formula  system  functional  remark  result
slab model of the orthorhombic Pca21 Hf0.5Zr0.5O2 (101) surface (free-standing, 8 cation layers)  polar axis c, Hf and Zr in alternate planes, with 1 × (O replaced by N on the positive face and O replaced by F on the negative face) per 37 Å² cell  r2SCAN+rVV10  the same calculation in HSE06 missed its lab check; the k-mesh can miss a band edge  IE from the bulk valence band edge (P⁺ face) 6.81 eV; ionisation energy from the bulk band edge (polarisation's negative face) 7.43 eV
unsupported (001) nanosheet comprising 6 cationic layers of m-ZrO2 (P21/c)  with 2 adsorbed HF per face in a 27 Å² surface unit cell  HSE06 on r2SCAN+rVV10 geometries  not checked against measurements; sensitive to the arrangement of H; the k-mesh can miss a band edge  ionisation energy (mean of both faces) 8.22 eV; mean electron affinity of the two faces 2.84 eV; theoretical energy band gap (counting any surface states) 5.37 eV
slab model of the orthorhombic Pca21 HfO2 (011) surface (free-standing, 8 cation layers)  polar direction c, 37 Å² surface cell with 2 H⁺ attached to the negative face and 2 OH⁻ to the positive face  one-shot HSE06 on r2SCAN+rVV10 orbitals and geometries  this method missed its lab check; it may have no barrier to the lower form; sensitive to the arrangement of H; only metastable; the k-mesh can miss a band edge  IE from the bulk valence band edge (P⁺ face) 6.90 eV; ionisation energy from the bulk band edge (polarisation's negative face) 6.19 eV